r2SCAN meta-GGA predicts that Ni at an interstitial site in monoclinic Al₇BN₈ (space group Cm) (an ordered alloy) has a Bader charge of the Ni atom in charge state +4 of 0.80 e, a Bader charge of the Ni atom in charge state +2 of 0.71 e, a Bader charge of the Ni atom in charge state +1 of 0.46 e, a Bader charge of the Ni atom in charge state 0 of 0.03 e, a Bader charge of the Ni atom in charge state -1 of 0.02 e and a Bader charge of the Ni atom in charge state -2 of -0.02 e.

r2SCAN meta-GGA predicts that Ni on Al's site in InAl3P4 (space group P-43m) (an ordered alloy) (remark: this charge state isn't settled) has a Bader charge of the Ni atom in charge state +1 of 0.30 e.

r2SCAN+rVV10 gives a Ni-for-Ge substitution in cristobalite-like germanium(IV) selenide (space group I-42d) (remark: this charge state isn't settled) a Bader charge of the Ni atom in charge state +1 of 0.53 e and a Bader charge of the Ni atom in charge state 0 of 0.53 e.